Computed values

At the r²SCAN+rVV10 level, the etch step (*O)SiF3 + HF(g) + iPrOH(g) → *OH + CH3(CH(CH3)(OH))(g) + SiF4(g) (HF breaking the last Si-O back bond, with iPrOH as the proton's relay; once the site has reacted with 1 HF) on α-quartz SiO2(0001) with 9.7 geminal silanols per nm² (1.44 nm² cell) shows a change in zero-point energy from the adsorbed state to the transition state of -0.06 eV, a zero-point vibrational energy correction to the TS energy, with separated reactants as the zero of energy of 0.10 eV, a ZPE correction to the co-adsorption energy of the two molecules in the pre-reaction state of 0.16 eV and a ZPVE correction to ΔE_rxn (separated products relative to separated reactants) of 0.08 eV.